Simulation summary

Task: estimate the PBEsol result for cubic LaAlO3 in Pm-3m.
Answer: threshold energy for strong absorption (10 per micrometer) 4.670 eV, reflectance R at λ = 589 nm 15.23 %, index of refraction at 589 nm 2.280, optical constant k at λ = 589 nm 0.000, index of refraction at 193 nm 2.499 and optical constant k at λ = 193 nm 0.599
When LaAlO3 (phase not stated) is measured, the refractive index is 4.98 (at 299792 nm, at 1 THz).

Q: What does HSE03 give for tetragonal LaKF4 in P4/mmm?
A: The threshold energy for strong absorption (10 per micrometer) is 9.643 eV, the reflectance R at λ = 589 nm is 3.930 %, the index of refraction at 589 nm is 1.494, the optical constant k at λ = 589 nm is 0.000, the index of refraction at 193 nm is 1.581 and the optical constant k at λ = 193 nm is 0.000.